## amorphous HfO2 sandwiched between TiN(001) electrodes, O atom (bonded to 2 Hf at 1.98 to 2.04 Å and 1 Ti at 2.22 Å; 2.2 Å into the amorphous HfO2 from the electrode's outer plane) in a stack
PBEsol ΔSCF on r²SCAN geometries results
remark: atoms' shifts narrowly missed their lab check; one small model of the interface; the stack has a lower, rebuilt form; the oxide's binding energies are probably too high
BE(O 1s) from the Fermi level after calibration against a single measured line: 531.03 eV

## α-cristobalite SiO2(101) with 4.9 single silanols per nm², surface O atom (bonded to H and Si, and to Ru of the adsorbate; 0.3 Å below the adsorbate-free surface's top heavy atom) beside the adsorbed product of the step O-Ru(C5H5)* + H2 → O-RuH* + CpH (earlier: RuCp2 binds at O-H and loses Cp as CpH), coverage 0.61 per nm²
r²SCAN ΔSCF on r²SCAN+rVV10 geometries results
remark: its lab check passed, but had no case like this; the product may have lower forms
O 1s binding energy (referenced to the vacuum level of the adsorbate-free surface, calibrated to one measured line): 539.44 eV
O 1s relative binding energy (substrate line set to zero): 1.47 eV
initial-state term of ΔEB(O 1s) relative to the substrate line: 1.29 eV
final-state (screening) contribution to the O 1s binding energy shift from the substrate line: 0.18 eV

## hydroxylated monoclinic HfO2(001), with 7.6 bridging OH per nm², surface O atom (bonded to 2 Hf, and to Sn of the adsorbate; 0.6 Å below the adsorbate-free surface's top heavy atom; one of 2 alike) beside the adsorbed product of the step O-H* + Sn(NMe2)4 → O-Sn(NMe2)3* + HNMe2, coverage 0.95 per nm²
PBEsol ΔSCF on r²SCAN+rVV10 geometries results
remark: its lab check passed, but had no case like this; the product may have lower forms
O 1s binding energy (referenced to the vacuum level of the adsorbate-free surface, calibrated to one measured line): 535.01 eV
O 1s relative binding energy (substrate line set to zero): -0.39 eV

## bare non-crystalline InGaZnO4, surface O atom (bonded to H, Ga and In; donating an H bond to O; 0.3 Å below the adsorbate-free surface's top heavy atom) beside reacted HCl (split into Cl (on Zn) and H (on O)), coverage 0.86 per nm²
PBEsol ΔSCF on r²SCAN+rVV10 geometries results
remark: its lab check passed, but had no case like this; one small patch, and a learned potential made the glass; other products may be lower
O 1s binding energy (referenced to the vacuum level of the adsorbate-free surface, calibrated to one measured line): 538.24 eV
O 1s relative binding energy (substrate line set to zero): 2.15 eV